Crystal & Space group & System & Functional & Remark & Result \\
\hline
bare W(110) slab & - & bis(cyclopentadienyl)cobalt adsorbed, 1.13 nm² surface unit cell, gas-phase pressure of 10 Pa & transition-state theory on r2SCAN+rVV10 & the adsorbed molecule has a nearly broken bond & common logarithm of the fraction of sites occupied by the intact molecule at equilibrium at 250 °C, disregarding reactions 0.0 \\
Mo₃Al₂C & P4₁32 & crystal structure from r2SCAN & LAK & - & G/A (ballistic) across (001) 0.320 ×10¹⁵ S/m²; G/A (ballistic) across (110) 0.306 ×10¹⁵ S/m²; G/A (ballistic) across (111) 0.311 ×10¹⁵ S/m² \\
gas-phase reaction PH2(NEtMe) → PH3 + MeN=CHMe & - & - & transition-state theory on CCSD(T)//PBE0-D3(BJ) & not checked against measurements & log10[k∞(200 °C)/s⁻¹] -24.2; log10[k∞(300 °C)/s⁻¹] -17.6; log10[k∞(400 °C)/s⁻¹] -13.0 \\
near-interfacial In DB backed by one O and two P in the Al₂O₃/InP(001) heterostructure (In-terminated substrate) & - & bottom cation-terminated (001) InP/Al₂O₃ interface #2, site 0.3 Å into InP & DFT-HSE06 & one site in one model; one charge is only metastable; this method failed its lab check on Si and SiC & (0/-1) charge transition level above the VBM of InP 1.57 eV; E_CBM(InP) − ε(0/-1) -0.24 eV; (0/-1) charge transition level above the VBM of amorphous Al₂O₃ 2.87 eV; (0/-1) charge transition level below the CBM of amorphous Al₂O₃ 2.56 eV \\